Simulation summary

According to harmonic transition-state theory on rev-vdW-DF2, the elementary step CH3OH* + O* → CH3O* + OH* on Ru(10-11) (remark: this method missed its lab check on barriers) has a log10 of the forward rate constant in s⁻¹ (200 °C, per site at unit coverages) of 10.4, a log10 of the forward rate constant in s⁻¹ (300 °C, per site at unit coverages) of 10.6, a log10 of the forward rate constant in s⁻¹ (400 °C, per site at unit coverages) of 10.8 and a log10 of the backward rate constant in s⁻¹ (300 °C, per site at unit coverages) of 7.8.
According to r²SCAN+rVV10//rev-vdW-DF2, the reaction Ir(acac)3* → Ir(CH3C(O)CC(CH3)O)(acac)2* + H* on Ir(111) precovered with 23.6 B per nm² (1.61 nm² cell, acac: acetylacetonate) (remark: the same calculation in rev-vdW-DF2 missed its lab check on clean surfaces' barriers; the surface itself rearranges; the layer rearranges into a higher form than its reference, and a lower one may exist; the search may have missed a lower arrangement of the layer) has a reverse activation barrier from the separately adsorbed products of 4.87 eV.
At the LAK on r²SCAN geometries level, an O atom (bonded to 1 In and 2 Ga; 3.16 Å from the defect) at interstitial H (charge +1; as a hydroxyl; nearest metals Zn at 2.3 Å, Ga at 2.5 Å, In at 2.7 Å, Zn at 2.8 Å and Ga at 3.0 Å) in amorphous 1:2:1 indium-gallium-zinc oxide (remark: such values missed their lab check; a learned potential made the glass; includes a lasting rearrangement of the glass) shows a quadrupole coupling C_Q of ¹⁷O of 5.81 MHz.
At the r2SCAN meta-GGA level, an O atom (bonded to 1 In and 2 Ga; 2.77 Å from the defect) at interstitial H (charge +1; as a hydroxyl; nearest metals Ga at 2.4 Å, In at 2.5 Å, In at 2.7 Å, In at 2.9 Å and In at 3.0 Å) in amorphous InGaZnO4 (remark: not checked against measurements; a learned potential made the glass; without the cell's charged background, about 0.2 eV higher per unit of positive charge; with the core hole its sign may differ) shows an initial-state O 1s binding-energy shift (relative to its element's mean in the defect-free film) of 0.12 eV and an initial-state O 1s binding-energy shift (relative to the same atom without the defect) of 0.00 eV.
At the RPBE on rescaled r²SCAN geometries level, a self-supporting film (orientation (100), thickness 1.04 nm) of RuAl (ruthenium aluminide) (Pm-3m, cubic) (7 atomic layers, Al-terminated on both sides, ordered N adlayer of 5.6 atoms/nm² on the top surface) shows a density of states at the Fermi level (per atom of the conductor) of 0.303 states/(eV atom).
At the ωB97M-V//ωB97X-D3(BJ) level, the gas-phase protolysis RuCp2 + HI → RuCpI + CpH (remark: this method missed its lab check on transition metals' reaction enthalpies) shows a reaction enthalpy at 298 K of 176.7 kJ/mol, a Gibbs energy of reaction at 100 °C and 1 bar of 146.5 kJ/mol, a Gibbs energy of reaction at 200 °C and 1 bar of 139.1 kJ/mol, a Gibbs energy of reaction at 300 °C and 1 bar of 131.9 kJ/mol and a Gibbs energy of reaction at 400 °C and 1 bar of 124.9 kJ/mol.
According to harmonic transition-state theory on rev-vdW-DF2, the reaction RhCl* + H* → Rh* + HCl* on Si-terminated MnP-type RhSi(011) (axes b < a < c) (remark: this method missed its lab check on barriers) has a log10 of the forward rate constant in s⁻¹ (200 °C, per site at unit coverages) of -1.0, a log10 of the forward rate constant in s⁻¹ (300 °C, per site at unit coverages) of 1.7, a log10 of the forward rate constant in s⁻¹ (400 °C, per site at unit coverages) of 3.5 and a log10 of the backward rate constant in s⁻¹ (300 °C, per site at unit coverages) of 12.2.
According to HSE06 on r²SCAN+rVV10 geometries, a free-standing (0001) film of 6 cation layers cut from hexagonal (P-3m1) La2O3 (indexed on a 3.9 × 3.9 × 6.1 Å cell, bare) (remark: not checked against measurements; the k-mesh can miss a band edge) has an electron affinity (from the bulk band edge, mean of both faces) of 0.90 eV.